Calculated properties

With r2SCAN+U+rVV10, we obtain for KSnVCl6 [P312] a 3p orbital population per K atom (occupied states) of 6.0, a DOS-weighted average of E − E_VBM over occupied K 3p states of -12.86 eV, a 5s orbital population per Sn atom (occupied states) of 1.9, a DOS-weighted average of E − E_VBM over occupied Sn 5s states of -4.87 eV, a 5p orbital population per Sn atom (occupied states) of 1.3 and a 3d orbital population per V atom (occupied states) of 3.4.
Calculations on V5P3 [P63/mcm] with r2SCAN yield a 3d orbital population per V atom (occupied states) of 4.1, an occupied V 3d band centre relative to E_F of -2.32 eV, a 3p orbital population per P atom (occupied states) of 3.7 and an occupied P 3p band centre relative to E_F of -5.28 eV.